At the PBE level, hexagonal Ge4LiMn6Si2 in P6/mmm, no. 191 shows a volume of 13.8 Å³/atom.

At the r2SCAN+rVV10 level, Cs2CdTeI2 in Imm2 shows a volume of 51.1 Å³/atom.

According to r2SCAN, monoclinic B3BiO10Si2 in C2, no. 5 has a volume of 12.7 Å³/atom.

At the r2SCAN level, Nb2W2Fe3 in P6/mmm shows a volume of 14.5 Å³/atom.